DFT results

Task: estimate the hybrid DFT (HSE06) result for Cs2 Te1 (Fm-3m).
Answer: calculated bandgap 2.8 eV
Experiment gives Cs2 Te1 (Pnma) a band gap of 3.3 eV.

Task: estimate the DFT (r2SCAN) result for C1 O8 Si3 (Cmmm) (remark: doubtful: it includes the strain energy of another functional's geometry).
Answer: formation energy -1.9 eV atom⁻¹

Task: estimate the rev-vdW-DF2 result for Ge1 O3 Zn2 (P3m1).
Answer: calculated bandgap 0.7 eV

Task: estimate the SevenNet-0 (machine-learned potential) result for Ge1 Pb1 Sn2 (P3m1).
Answer: elastic tensor component C44 6.77 GPa